DFT results

Crystal; Space group; Case; Method; Calculated Eg [eV]
ordered GeSe0.5Te0.5; P21/m; +2.25% shear strain between [100] and [010]; r²SCAN+rVV10; 0.3